At the r²SCAN level, an extra Li atom in amorphous Ta50C25N25 (relaxed from the largest voids, mean over sites) (remark: a learned potential made the glass) shows a q_Bader(Li) at the lowest-barrier saddle point of 0.84 e, a Bader volume of Li at the saddle point of the lowest-barrier hop of 2.8 Å³, an atomic magnetic moment of Li at the saddle of the minimum-barrier hop of 0 Bohr magnetons and a distance between Li and the closest neighboring atom at the saddle point of the lowest-barrier jump of 1.90 Å.
At the one-shot HSE06 on r2SCAN+rVV10 orbitals and geometries level, an isolated slab with 8 metal-atom layers built from bulk ferroelectric Pca21 Hf0.5Zr0.5O2 in the (101) orientation (polar axis along c, alternating Hf and Zr planes, 1 NH3 adsorbed per 37 Å² surface cell on each side) (remark: not checked against measurements; includes the effect of the field from its faces' net charge; it may have no barrier to the lower form; only metastable) shows a surface excess energy per unit area relative to the parent crystal and gaseous NH3 at 0 K, averaged over both sides of 1.129 J m⁻² and a formation energy relative to monoclinic P21/c bulk and gas-phase NH3 at 0 K of 390.4 meV per cation.